{"compound": "SrCd3F8", "space_group": "Pm-3m", "system": "at 6 GPa", "method": "HSE06@PBE", "calculated smallest valence-to-conduction band gap at the same k-point [eV]": 5.837}
{"compound": "rutile SnO2", "space_group": "P42/mnm", "experiment": "band gap = 3.6 eV (bulk)", "method": "PBE0", "calculated smallest valence-to-conduction band gap at the same k-point [eV]": 3.083}
{"compound": "SnSi2O6", "space_group": "C2", "system": "(010) biaxial strain, ε = -2.4%", "method": "HSEsol", "calculated smallest valence-to-conduction band gap at the same k-point [eV]": 5.273}
{"compound": "bayerite H3AlO3", "space_group": "P21/c", "system": "-2% biaxial strain in the (100) plane", "method": "PBE0@PBE", "calculated smallest valence-to-conduction band gap at the same k-point [eV]": 8.428}
{"compound": "Ti2N2O", "space_group": "Cmc21", "method": "HSEsol", "calculated smallest valence-to-conduction band gap at the same k-point [eV]": 3.286}
{"compound": "HfZrO4", "space_group": "P-4m2", "system": "-1.2% biaxial strain in the (100) plane", "method": "HSE06@PBE", "calculated smallest valence-to-conduction band gap at the same k-point [eV]": 6.313}
{"compound": "Cu3In2AlO6", "space_group": "C2/m", "system": "(001) biaxial strain, ε = +3%", "method": "DFT-HSE06", "calculated smallest valence-to-conduction band gap at the same k-point [eV]": 2.634}
{"compound": "InGa3Se3S", "space_group": "P3m1", "method": "PBE0@PBE", "calculated smallest valence-to-conduction band gap at the same k-point [eV]": 1.966}
{"compound": "ScInGa2O6", "space_group": "P-3m1", "method": "GW (G0W0 from PBE)", "calculated smallest valence-to-conduction band gap at the same k-point [eV]": 3.849}
{"compound": "SnHfO3", "space_group": "I4/m", "system": "at the lattice parameters of GeHfO3", "method": "r²SCAN+rVV10", "calculated smallest valence-to-conduction band gap at the same k-point [eV]": 1.735}
{"compound": "AgMgHBr2", "space_group": "Pmmm", "method": "DFT-r2SCAN", "calculated smallest valence-to-conduction band gap at the same k-point [eV]": 2.956}
{"compound": "LiTaO3", "space_group": "R-3c", "system": "at 12 GPa", "experiment": "LiTaO3 (R3c) at ambient pressure: smallest direct gap = 4.9 eV (298 K)", "method": "DFT-PBE", "calculated smallest valence-to-conduction band gap at the same k-point [eV]": 3.470}